When an osmium dopant on a ruthenium site in RuRh5Ni2 [I4/mmm] (1 in 4) is calculated with r2SCAN+rVV10, the density of states N(E) averaged over approximately EF ± 0.4 eV is 1.031 states/eV per atom, the near-EF spin polarization is -13.05 %, the total spin moment ms of the cell is 22.14 Bohr magnetons and the maximum site-projected spin moment is 1.248 Bohr magnetons.
We ran OFR2 on a silver dopant on a ruthenium site in Ti2Ru [P4/mmm] (1 in 8) and found that its density of states N(E) averaged over approximately EF ± 0.4 eV is 0.890 states/eV per atom.
We ran LDA on a tungsten dopant on a scandium site in ScHf4Zn5 [P4/mmm] (1 in 4) and found that its density of states N(E) averaged over approximately EF ± 0.4 eV is 0.538 states/eV per atom.
We ran PBEsol on an iridium dopant on a cobalt site in TiCoNi2 [P4/mmm] (1 in 8) and found that its density of states N(E) averaged over approximately EF ± 0.4 eV is 0.812 states/eV per atom, its near-EF spin polarization is -32.20 %, its total spin moment ms of the cell is 5.365 Bohr magnetons and its maximum site-projected spin moment is 0.543 Bohr magnetons.